Q: What does HSE03 give for Zr3Ru3Si2Ge (space group P-6) (remark: doubtful: it includes the strain energy of another functional's geometry)?
A: The energy measured from that of the P-62m ordering with an unlike-pair fraction of 50% is -54.94 meV per atom.

Task: estimate the r²SCAN+SOC result for Hf6SnBi2 (space group P-62m) (P-62m atomic arrangement with 42% mixed pairs) (remark: doubtful: it includes the strain energy of another functional's geometry).
Answer: energy measured from that of the P-62m ordering with an unlike-pair fraction of 50% 32.12 meV per atom

Task: estimate the DFT-LDA result for CoAl6Ge2 (space group P-62m) (P-62m atomic arrangement with 42% mixed pairs) (remark: doubtful: it includes the strain energy of another functional's geometry).
Answer: energy measured from that of the P-62m ordering with an unlike-pair fraction of 50% 158.9 meV per atom